DFT results

1. Ge2Sb2S5 in P-3m1, sheet, 2 layers: r2SCAN+rVV10 IP 5.4 eV
2. matlockite-type BaFCl in P4/nmm, (100) surface, 4.4 Å film: HSE06@PBE CBM depth below vacuum 1.6 eV
3. SbVO4 in I-4m2, No. 119: r²SCAN (remark: not the ground state) calculated band-gap energy 0.0 eV
4. Hf2NbN3 (001) surface in Immm, No. 71, 4.7-Å-thick slab: GGA-PBEsol mean NN distance 2.167 Å, extent of the slab's atomic coordinates along the surface normal 2.993 Å, shortest interatomic contact 2.161 Å